Relaxed structures from a DFT study of these cases:
- an O vacancy with added 2 F near the interface of amorphous HfO2 on amorphous SiO2
- an O vacancy near the interface of amorphous HfO2 on amorphous SiO2

They can include metastable forms and reference structures, such as a clean host or a free molecule. Learned potentials proposed many of the starting structures, and made any amorphous part.

A periodic cell (F2Hf40O149Si35, charge +3, net moment 1 μB), relaxed in r2SCAN:
226
Lattice="11 0 0 0 11 0 0 0 24.3671" pbc="T T T"
Hf 7.976 7.438 0.115
Si 8.02 2.397 0.244
O 7.057 3.715 0.228
Hf 3.275 10.798 0.185
O 0.757 8.758 0.542
O 1.179 3.341 0.626
Hf 4.298 7.645 0.834
O 7.037 1.268 0.95
O 9.339 2.82 1.129
Hf 10.562 4.685 1.111
O 6.194 8.168 1.183
O 1.609 0.308 1.293
O 8.996 8.753 1.383
Hf 10.812 10.409 1.382
O 8.713 5.897 1.481
Hf 7.257 10.129 1.46
O 3.437 9.322 1.836
O 3.984 0.919 1.854
O 9.021 0.159 2.047
Hf 2.242 2.127 2.064
O 0.65 5.878 2.299
O 4.148 3.418 2.501
O 3.441 6.748 2.454
Hf 5.652 1.998 2.643
O 5.837 10.827 2.93
O 0.185 1.458 2.98
O 7.384 3.024 2.998
O 0.192 9.13 3.005
Hf 9.233 1.9 3.136
O 9.809 4.158 3.239
Hf 7.893 4.995 3.157
Hf 1.64 7.662 3.226
O 7.525 9.154 3.299
Hf 9.311 8.296 3.396
Hf 3.759 10.474 3.473
O 1.572 3.48 3.552
Hf 4.011 5.137 3.631
O 5.98 5.529 3.613
O 2.553 0.995 3.905
Hf 0.359 5.029 4.296
O 8.342 6.664 4.32
O 8.167 0.609 4.413
O 10.918 7.123 4.407
O 2.802 8.774 4.457
O 5.357 1.742 4.584
O 2.197 5.99 4.611
Hf 6.686 10.126 4.845
Hf 1.09 1.872 4.971
O 10 2.306 5.189
O 3.895 3.924 5.307
O 9.246 9.094 5.325
O 4.69 10.248 5.261
O 7.622 4.424 5.46
O 6.156 8.208 5.461
O 4.497 6.328 5.559
O 0.288 0.107 5.716
Hf 6.575 6.24 5.68
O 1.308 3.849 5.814
O 10.216 5.279 6.017
Hf 9.208 0.319 6.109
Hf 4.154 8.409 6.126
Hf 9.859 7.313 6.211
Hf 4.457 2.245 6.258
Hf 9.077 3.617 6.544
O 2.475 1.625 6.571
Hf 2.861 5.228 6.59
O 7.263 10.67 6.741
O 8.086 6.787 7.047
O 0.501 8.04 7.112
O 8.433 1.825 7.205
Hf 0.835 10.072 7.305
O 2.783 9.677 7.41
O 4.873 0.525 7.545
O 3.276 7.026 7.512
O 5.916 2.792 7.599
O 0.156 3.107 7.829
O 9.818 10.321 7.813
O 3.477 3.702 7.905
O 5.123 8.775 7.917
O 1.315 5.528 7.961
O 5.89 5.735 8.036
Hf 6.852 0.982 8.294
Hf 1.916 2.24 8.461
O 8.897 4.228 8.474
O 0.927 0.506 8.742
Hf 1.708 7.413 8.774
Hf 7.861 6.021 8.93
Hf 4.048 10.216 9.026
Hf 5.17 3.984 9.242
Hf 10.894 4.631 9.193
O 9.868 6.49 9.213
Hf 4.963 7.308 9.296
O 3.515 1.236 9.38
O 0.484 8.948 9.568
O 6.135 10.454 9.62
O 8.499 1.128 9.682
O 3.223 8.414 9.71
O 6.994 7.58 9.768
Hf 10.134 10.8 9.798
O 3.894 5.723 9.921
O 6.055 2.195 10.065
O 1.45 3.473 10.218
O 6.939 4.616 10.171
O 1.125 6.221 10.445
Hf 8.053 2.923 10.618
O 9.12 9.233 10.662
O 9.939 3.675 10.862
Hf 10.466 7.65 10.887
O 4.035 3.573 10.979
Hf 7.109 9.316 10.994
O 10.891 0.856 11.232
O 5.18 8.305 11.234
O 3.883 10.541 11.255
Hf 4.305 1.62 11.38
Hf 2.647 5.023 11.421
Hf 0.366 2.598 11.896
O 9.046 6.587 11.869
O 7.423 10.858 12.149
Si 4.228 9.243 12.171
O 2.509 1.881 12.389
O 7.924 2.413 12.47
O 0.436 7.867 12.559
O 5.504 1.526 12.894
O 1.089 4.341 12.932
O 7.294 8.125 12.938
Si 7.074 1.144 13.048
O 3.506 5.865 12.967
O 3.032 8.567 13.016
Si 8.456 7 13.297
O 5.275 9.689 13.36
O 1.84 10.706 13.687
Si 1.916 1.29 13.815
O 0.462 1.951 13.812
O 7.797 5.795 14.141
Si 0.102 7.564 14.104
Si 6.199 8.59 14.105
O 9.725 4.061 14.311
O 9.502 7.785 14.262
Si 2.308 9.302 14.271
Si 0.317 4.514 14.408
Si 4.301 6.025 14.354
O 5.378 7.25 14.389
O 7.455 0.84 14.582
O 5.023 4.587 14.616
O 0.437 6.097 14.628
O 1.058 8.553 14.948
O 2.92 1.616 15.05
Si 8.473 4.709 15.149
O 7.068 9.265 15.276
O 3.356 9.531 15.527
O 3.422 6.338 15.705
O 7.229 3.826 15.765
O 0.927 3.895 15.783
Si 7.478 10.768 15.77
Si 5.627 4.007 16.003
O 4.924 2.584 16.424
O 9.214 5.384 16.416
Si 3.465 1.945 16.506
O 8.875 10.907 16.543
O 10.884 1.643 16.713
F 1.45 10.804 16.674
O 6.285 0.166 16.784
Si 2.792 10.057 16.929
Si 0.766 2.949 17.085
O 5.102 4.983 17.2
Si 4.148 6.309 17.165
O 3.815 0.42 17.357
O 2.335 2.578 17.439
O 5.153 7.564 17.4
Si 9.77 0.804 17.544
Si 8.851 5.811 17.926
O 7.429 6.537 17.89
Si 5.381 0.104 18.049
O 2.617 9.041 18.089
O 8.949 1.962 18.357
O 0.077 3.544 18.441
O 3.063 6.441 18.363
O 7.291 8.948 18.409
O 9.982 6.795 18.48
Si 6.377 7.58 18.472
F 5.023 9.706 18.676
O 10.382 10.806 18.669
O 8.665 4.519 18.864
Si 9.609 3.247 19.119
Si 2.589 7.797 19.139
O 5.868 0.94 19.288
O 1.107 7.66 19.652
Si 10.554 7.369 19.867
O 5.892 7.22 19.974
Si 9.772 10.358 20.109
O 8.246 10.894 20.22
O 9.819 8.755 20.268
O 3.534 8.252 20.365
Si 6.891 0.691 20.55
O 9.625 3.008 20.735
O 7.14 2.207 20.971
O 10.385 6.26 21.046
Si 4.755 7.49 21.109
O 10.678 0.055 21.255
Si 8.341 2.958 21.727
O 4.09 6.127 21.657
O 6.138 10.844 21.696
O 7.779 4.411 22.162
O 5.418 8.398 22.297
Si 10.599 6.628 22.613
O 0.957 7.573 22.577
Si 0.312 0.412 22.681
O 0.897 1.94 22.662
O 2.545 4.128 22.77
O 5.167 4.133 22.876
Si 3.862 5.102 22.899
Si 6.085 9.769 22.892
O 1.625 10.35 22.937
O 8.571 2.114 23.108
O 9.337 7.468 23.114
Si 6.639 4.634 23.305
Si 1.907 2.859 23.545
Si 1.526 8.737 23.51
O 10.744 5.383 23.659
O 6.644 6.167 23.74
O 7.457 9.449 23.719
O 3.128 8.682 23.809
O 10.365 0.091 23.921
O 5.194 10.407 24.105
O 3.03 1.858 24.159
O 3.81 5.974 24.252

A periodic cell (F2Hf40O149Si35, charge +1, net moment 1 μB), relaxed in r2SCAN:
226
Lattice="11 0 0 0 11 0 0 0 24.3671" pbc="T T T"
Hf 8.005 7.421 0.148
O 7.082 3.724 0.206
Hf 3.314 10.805 0.179
Si 8.029 2.395 0.253
O 1.21 3.319 0.57
O 0.781 8.789 0.558
Hf 4.313 7.639 0.844
O 7.035 1.272 0.934
O 9.354 2.814 1.121
Hf 10.607 4.66 1.141
O 6.215 8.147 1.168
O 1.655 0.313 1.264
O 9.011 8.754 1.381
Hf 10.841 10.46 1.439
O 8.731 5.898 1.494
Hf 7.275 10.134 1.463
O 4.014 0.924 1.832
O 3.483 9.324 1.813
O 9.011 0.17 2.024
Hf 2.264 2.136 2.055
O 0.682 5.881 2.272
O 3.469 6.74 2.446
O 4.171 3.406 2.51
Hf 5.668 1.983 2.689
O 0.174 1.369 2.931
O 5.854 10.824 2.912
O 7.398 3.024 2.984
O 0.199 9.123 3.001
Hf 9.259 1.902 3.144
O 9.834 4.157 3.228
Hf 7.919 4.988 3.193
Hf 1.636 7.629 3.213
O 7.544 9.153 3.295
O 1.521 3.46 3.407
Hf 9.327 8.281 3.394
Hf 3.752 10.472 3.464
O 6.003 5.526 3.611
Hf 4.034 5.121 3.66
O 2.581 1.028 3.897
Hf 0.412 4.981 4.338
O 8.357 6.67 4.335
O 8.191 0.611 4.391
O 10.93 7.092 4.397
O 2.779 8.775 4.426
O 5.388 1.705 4.622
O 2.216 5.989 4.578
Hf 6.691 10.118 4.845
Hf 1.153 1.968 4.987
O 10.032 2.336 5.174
O 4.7 10.19 5.196
O 3.921 3.895 5.306
O 9.3 9.09 5.299
O 7.66 4.423 5.44
O 6.174 8.184 5.44
O 4.507 6.301 5.552
O 0.315 0.157 5.687
Hf 6.575 6.232 5.69
O 1.314 3.873 5.824
O 10.208 5.289 6.039
Hf 9.232 0.322 6.087
Hf 4.147 8.376 6.102
Hf 9.862 7.303 6.206
Hf 4.492 2.209 6.33
O 2.47 1.631 6.601
Hf 9.096 3.614 6.564
Hf 2.795 5.149 6.577
O 7.332 10.63 6.705
O 8.087 6.791 7.057
O 0.499 8.025 7.125
O 8.422 1.818 7.165
Hf 0.86 10.068 7.228
O 2.811 9.707 7.33
O 3.196 7.018 7.441
O 4.925 0.561 7.525
O 5.969 2.879 7.586
O 9.842 10.293 7.776
O 3.47 3.677 7.926
O 5.119 8.742 7.869
O 0.054 3.027 8.016
O 1.301 5.491 8.037
O 5.872 5.755 8.047
Hf 6.809 0.963 8.223
Hf 1.876 2.231 8.481
O 8.845 4.225 8.489
O 0.935 0.446 8.692
Hf 1.714 7.401 8.784
Hf 7.837 6.017 8.934
Hf 4.057 10.326 8.922
Hf 5.165 3.994 9.221
Hf 10.864 4.61 9.229
O 9.828 6.478 9.27
Hf 4.946 7.354 9.293
O 3.367 1.257 9.501
O 0.474 8.924 9.592
O 6.132 10.431 9.579
O 8.489 1.099 9.66
O 3.231 8.473 9.654
Hf 10.15 10.79 9.745
O 6.982 7.582 9.784
O 3.842 5.77 9.903
O 6.018 2.182 10.046
O 6.918 4.613 10.184
O 1.438 3.514 10.285
O 1.117 6.261 10.499
Hf 8.023 2.892 10.574
O 9.114 9.247 10.658
O 9.892 3.673 10.904
Hf 10.464 7.657 10.899
O 4.042 3.616 10.989
Hf 7.102 9.33 10.955
O 10.918 0.878 11.17
O 5.181 8.301 11.263
O 3.92 10.559 11.261
Hf 4.255 1.647 11.369
Hf 2.634 5.042 11.398
Hf 0.333 2.609 11.893
O 9.06 6.599 11.938
Si 4.232 9.266 12.166
O 7.365 10.844 12.161
O 2.487 1.901 12.424
O 7.895 2.395 12.441
O 0.408 7.923 12.597
O 5.466 1.539 12.91
Si 7.028 1.149 13.033
O 1.062 4.344 12.959
O 3.478 5.878 12.983
O 7.286 8.141 12.965
O 3.019 8.589 13.003
Si 8.451 7.033 13.341
O 5.24 9.697 13.401
O 1.793 10.708 13.71
Si 1.876 1.295 13.82
O 0.418 1.943 13.822
Si 0.083 7.585 14.129
Si 6.18 8.601 14.112
O 7.792 5.833 14.203
O 9.7 4.058 14.333
O 9.487 7.824 14.323
Si 2.295 9.305 14.261
Si 0.292 4.522 14.411
Si 4.284 6.036 14.351
O 5.364 7.256 14.411
O 7.44 0.851 14.574
O 5.012 4.599 14.623
O 0.39 6.107 14.646
O 1.074 8.54 14.98
O 2.874 1.609 15.071
Si 8.461 4.715 15.171
O 7.039 9.278 15.298
O 3.347 9.548 15.521
O 3.409 6.336 15.716
O 7.213 3.83 15.782
O 0.906 3.905 15.793
Si 7.463 10.784 15.759
Si 5.611 4.011 16.003
O 4.9 2.59 16.422
Si 3.443 1.949 16.507
O 9.217 5.352 16.453
O 8.864 10.915 16.538
O 10.878 1.643 16.723
F 1.435 10.8 16.705
O 6.29 0.201 16.797
Si 2.786 10.057 16.923
Si 0.753 2.956 17.087
O 5.09 4.979 17.211
Si 4.141 6.308 17.168
O 3.805 0.425 17.361
O 5.153 7.559 17.4
Si 9.758 0.803 17.545
O 2.322 2.588 17.452
O 7.43 6.529 17.893
Si 5.373 0.118 18.049
Si 8.849 5.799 17.951
O 2.629 9.038 18.085
O 8.937 1.965 18.355
O 0.065 3.547 18.446
O 3.061 6.441 18.372
O 7.301 8.939 18.392
O 9.983 6.78 18.506
Si 6.378 7.579 18.466
F 5.033 9.707 18.656
O 10.37 10.809 18.674
O 8.654 4.515 18.899
Si 9.602 3.24 19.13
Si 2.593 7.802 19.143
O 5.844 0.942 19.302
O 1.108 7.676 19.652
Si 10.559 7.364 19.889
O 5.896 7.222 19.966
Si 9.762 10.354 20.117
O 8.23 10.882 20.196
O 9.812 8.751 20.266
O 3.544 8.26 20.361
Si 6.885 0.685 20.553
O 9.636 2.983 20.738
O 7.154 2.2 20.961
O 10.41 6.258 21.065
Si 4.763 7.492 21.109
O 10.652 0.047 21.271
O 4.096 6.123 21.633
Si 8.352 2.945 21.735
O 6.143 10.835 21.697
O 7.796 4.405 22.138
O 5.435 8.398 22.282
O 0.919 1.926 22.616
Si 10.614 6.622 22.644
O 0.969 7.57 22.6
Si 0.324 0.403 22.69
O 2.57 4.116 22.728
O 5.192 4.14 22.847
Si 3.878 5.098 22.884
Si 6.115 9.755 22.898
O 1.631 10.337 22.908
O 8.574 2.101 23.108
O 9.346 7.465 23.116
Si 6.663 4.641 23.291
Si 1.938 2.837 23.504
Si 1.54 8.743 23.527
O 10.753 5.372 23.674
O 6.67 6.175 23.706
O 7.489 9.437 23.704
O 3.147 8.679 23.798
O 10.396 0.108 23.945
O 3.077 1.835 24.072
O 5.232 10.393 24.105
O 3.823 5.972 24.228

A periodic cell (F2Hf40O149Si35), relaxed in HSE06:
226
Lattice="11 0 0 0 11 0 0 0 24.3671" pbc="T T T"
O 3.913 5.81 0.076
Hf 8.064 7.422 0.103
O 7.119 3.676 0.246
Si 8.143 2.394 0.259
Hf 3.363 10.753 0.308
O 0.953 8.586 0.549
O 1.172 3.302 0.566
O 7.199 1.209 0.91
Hf 4.423 7.549 0.953
O 9.435 2.845 1.148
Hf 10.655 4.731 1.094
O 6.317 8.17 1.235
Hf 10.893 10.202 1.23
O 8.783 5.799 1.3
O 1.583 0.261 1.401
O 9.101 8.699 1.397
Hf 7.429 10.117 1.516
O 4.025 0.879 1.914
O 3.592 9.31 1.852
O 9.288 0.19 2.004
Hf 2.329 2.214 2.099
O 0.586 6.024 2.303
O 4.326 3.305 2.422
O 3.45 6.759 2.525
Hf 5.766 1.917 2.674
O 5.934 10.802 2.877
O 7.509 2.918 2.96
Hf 7.877 4.922 2.967
O 0.25 9.098 2.995
O 0.411 1.895 3.127
Hf 9.393 1.93 3.144
O 2.006 3.956 3.158
O 9.857 4.205 3.212
Hf 1.673 7.632 3.287
O 5.948 5.456 3.388
O 7.72 9.258 3.351
Hf 3.861 4.96 3.548
Hf 9.429 8.273 3.526
Hf 3.731 10.502 3.517
O 2.657 1.15 3.987
O 8.278 6.636 4.021
Hf 0.416 5.038 4.299
O 8.317 0.593 4.383
O 2.78 8.851 4.452
O 5.493 1.68 4.619
O 10.937 7.096 4.551
O 2.211 6.073 4.665
Hf 6.719 10.202 4.829
Hf 1.142 1.933 5.104
O 10.007 2.33 5.231
O 7.574 4.428 5.242
O 4.726 10.241 5.187
O 3.974 3.933 5.304
Hf 6.582 6.31 5.316
O 6.178 8.272 5.318
O 9.335 8.93 5.465
O 4.566 6.345 5.569
O 0.333 0.148 5.734
O 1.343 3.866 5.678
O 10.165 5.249 6.015
Hf 4.179 8.416 6.111
Hf 9.255 0.375 6.15
Hf 4.511 2.217 6.283
Hf 8.934 3.666 6.442
Hf 9.891 7.226 6.469
Hf 2.835 5.21 6.56
O 2.518 1.665 6.657
O 7.372 10.655 6.697
O 7.902 6.635 6.932
O 8.411 1.854 7.187
O 0.586 8.036 7.212
O 2.883 9.818 7.192
Hf 0.927 10.044 7.272
O 4.966 0.599 7.476
O 3.23 7.039 7.496
O 5.99 2.881 7.559
O 9.895 10.35 7.815
O 3.468 3.731 7.929
O 1.274 5.491 7.931
O 5.119 8.777 7.865
O 0.097 2.974 7.976
Hf 6.824 0.963 8.226
O 8.826 4.296 8.349
O 5.644 5.717 8.37
Hf 1.891 2.257 8.526
O 1.062 0.389 8.764
Hf 7.684 5.996 8.897
O 9.726 6.609 8.898
Hf 1.736 7.315 8.918
Hf 4.045 10.417 8.878
Hf 10.794 4.598 9.092
Hf 5.178 3.877 9.194
Hf 4.815 7.419 9.293
O 3.467 1.383 9.483
O 3.129 8.693 9.546
O 6.095 10.46 9.548
O 8.459 1.044 9.68
O 6.883 7.618 9.731
O 0.407 8.866 9.666
Hf 10.177 10.742 9.783
O 3.323 6.184 10.044
O 6.008 2.147 10.072
O 6.966 4.5 10.149
O 1.379 3.532 10.268
O 0.783 6.096 10.385
Hf 7.989 2.789 10.661
Hf 10.246 7.563 10.742
O 9.026 9.269 10.665
O 9.812 3.679 10.802
O 4.002 3.779 10.929
Hf 7.01 9.348 10.938
O 10.845 0.93 11.153
O 5.045 8.394 11.203
O 3.902 10.689 11.263
Hf 4.173 1.754 11.402
Hf 2.475 5.088 11.461
O 8.71 6.531 11.627
Hf 0.245 2.668 11.872
Si 4.091 9.342 12.126
O 7.188 10.797 12.243
O 2.363 2.04 12.337
O 0.258 7.496 12.402
O 7.886 2.296 12.526
O 2.746 8.705 12.762
O 5.395 1.629 12.908
O 7.06 8.07 12.863
O 0.881 4.411 12.995
Si 6.912 1.122 13.113
O 3.349 5.835 13.094
Si 8.187 6.887 13.097
O 5.033 9.628 13.443
Si 1.828 1.476 13.8
O 0.304 1.939 13.754
O 2.007 10.902 13.82
Si 10.884 7.51 13.948
O 7.573 5.672 13.957
O 9.277 7.622 14.037
Si 6.043 8.555 14.094
Si 2.076 9.341 14.104
O 9.604 4.184 14.441
Si 4.207 5.957 14.443
O 5.265 7.203 14.447
Si 0.194 4.615 14.49
O 0.618 8.814 14.51
O 7.181 0.84 14.678
O 4.958 4.532 14.665
O 0.35 6.204 14.758
O 2.766 2.123 14.915
Si 8.274 4.8 15.144
O 6.996 9.241 15.2
O 2.988 9.097 15.417
O 7.157 3.789 15.77
O 0.777 3.925 15.827
Si 7.27 10.734 15.831
O 3.416 6.206 15.858
Si 5.543 3.858 16.018
Si 3.354 1.864 16.392
O 4.869 2.427 16.365
O 8.8 5.734 16.356
O 8.692 10.978 16.582
O 3.322 0.299 16.74
O 10.931 1.558 16.756
Si 2.624 9.863 16.789
F 1.066 10.058 16.869
O 6.06 10.857 16.898
Si 0.768 2.923 17.094
O 5.091 4.784 17.284
Si 4.199 6.143 17.278
O 2.332 2.611 17.411
Si 9.69 0.838 17.532
O 5.304 7.313 17.483
Si 8.87 6.013 17.937
O 3.046 8.964 18.026
O 8.949 2.076 18.292
O 7.751 7.069 18.348
O 0.08 3.567 18.426
O 10.261 6.693 18.384
O 3.157 6.366 18.5
Si 5.891 10.632 18.469
O 8.667 4.633 18.747
Si 6.3 7.579 18.724
O 10.238 10.85 18.684
O 6.317 9.165 18.943
F 4.465 10.99 19.018
Si 9.592 3.352 19.054
Si 2.765 7.825 19.128
O 6.883 0.625 19.204
O 1.247 7.819 19.571
Si 10.732 7.362 19.774
O 5.855 6.884 20.119
O 9.907 8.708 20.152
Si 10.05 10.314 20.184
O 3.665 8.242 20.406
Si 7.3 0.606 20.742
O 9.607 3.126 20.673
O 8.768 10.979 20.892
O 10.561 6.283 20.983
O 7.207 2.156 21.142
O 0.297 10.8 21.095
Si 4.784 7.409 21.221
O 6.316 10.737 21.658
Si 8.414 3.012 21.759
O 3.999 6.164 21.864
O 7.823 4.449 22.196
O 5.55 8.341 22.315
O 1.052 7.603 22.521
Si 0.603 0.253 22.604
O 1.073 1.812 22.622
Si 10.702 6.644 22.566
O 2.626 4.054 22.818
O 5.238 4.127 22.88
Si 6.157 9.738 22.899
Si 3.907 5.047 23.03
O 1.907 10.252 23.042
O 8.772 2.214 23.138
O 9.401 7.439 23.055
Si 6.691 4.63 23.351
Si 1.745 8.612 23.533
Si 1.967 2.786 23.571
O 10.882 5.422 23.622
O 10.534 10.862 23.715
O 6.668 6.154 23.809
O 7.508 9.445 23.773
O 3.313 8.48 23.866
O 5.187 10.448 23.978
O 3.068 1.83 24.274
